## aqueous cleavage of the Si-O bond of Si(OH)3-OB(OH)3⁻ (a cluster model of borosilicate glass) by HF with H3PO4, 1 M pre-complexed etchant, +3 explicit H2O, associative route
PBE0-D3(BJ)/SMD//B3LYP-D4 results
remark: this method missed its lab check; the change with temperature is unreliable
log10 of the Eyring rate per bond in s⁻¹ (80 °C, 1 mol/L of preassociated etchant): 3.5
log10 of the Eyring rate per bond in s⁻¹ (160 °C, 1 mol/L of preassociated etchant): 5.1

## interstitial O near the a-Al₂O₃/a-In₃GaZn₂O₈ interface, 3.4 Å into amorphous In₃GaZn₂O₈ from interface 2, bonded to 1 In + 1 O + 1 Zn at charge 0 and to 1 In + 2 Zn at charge -2
TASK results
remark: one site in one model; shallow levels aren't counted; the defect moves or rebonds away from this site; its depth differs with its charge
stable charge with the Fermi level at the VBM of amorphous In3GaZn2O8: 0.00 e
stable charge with the Fermi level at the CBM of amorphous In3GaZn2O8: -2 e